DFT results

DFT-PBEsol predicts that gold(I) bromide (AuBr) (Cmcm) has a density of states within about 0.2 eV of the Fermi level of 0.207 states/eV per atom and a mean Fermi velocity of 3.672 10⁵ m/s. Experimentally, unstrained ZnO (wurtzite, P63mc) has a hole mass of 0.59 m_e (single value). DFT-PBE gives ZnO (F-43m) (+2.4% uniaxial strain along [110]) a hole mass (harmonic mean over directions) of 0.315 m_e, an energy relative to the unstrained cell of 2.329 meV/atom and a uniaxial stress, positive in tension of 2.604 GPa. DFT-PBEsol gives CsAu3Te2 (P-3m1) a lowest optical phonon at the zone centre (negative if imaginary) of 10.61 cm⁻¹, a mean electronic relative permittivity of 7.524 and a long-wavelength refractive index (mean over directions) of 2.743. MACE-MPA-0 (machine-learned potential) gives ZrNbSi (P3m1) a lowest optical phonon at the zone centre (negative if imaginary) of 128.1 cm⁻¹.